Formula  Symmetry  Case  Method  Remark  γ_surf [J/m2]
Sc3Ir2Co  P-3m1  (10-10) slab, film 3.9 angstroms in thickness  HISS  doubtful: it includes the strain energy of another functional's geometry  2.24